DFT results

[r2SCAN] La2Ir2Al (Cmce): ε′(633 nm) = 3.5, Im(ε) at 633 nm = 18
[r2SCAN] Rh2Ge (Fm-3m): ε′(633 nm) = -7.3, Im(ε) at 633 nm = 9.9
[r2SCAN] ErNiGa2 (Cmcm): ε′(633 nm) = -3.9, Im(ε) at 633 nm = 25
[r²SCAN+rVV10] YAuGeTe3 (Cmcm): ε′(633 nm) = 20, Im(ε) at 633 nm = 17
[r2SCAN] Mg5Au (Cmcm): ε′(633 nm) = -25, Im(ε) at 633 nm = 13
[r2SCAN] Mg3Cu5 (P4/mmm): ε′(633 nm) = -12, Im(ε) at 633 nm = 6.3
[r2SCAN] Nb2Ni2Au (P4/mbm): ε′(633 nm) = 6.7, Im(ε) at 633 nm = 24
[r2SCAN] Sc3Rh4Ga8 (Fm-3m): ε′(633 nm) = 2.1, Im(ε) at 633 nm = 15
[r2SCAN] Sr3Pd2Ag2Ge4 (Immm): ε′(633 nm) = -4.5, Im(ε) at 633 nm = 11
[r2SCAN] Ca2Pd5As2 (P4/mmm): ε′(633 nm) = -3.6, Im(ε) at 633 nm = 16
[r²SCAN+rVV10] BaPdPtBi2 (P21/m): ε′(633 nm) = -1.4, Im(ε) at 633 nm = 12
[r2SCAN] Sc3Ni4Si4 (Immm): ε′(633 nm) = 5.8, Im(ε) at 633 nm = 20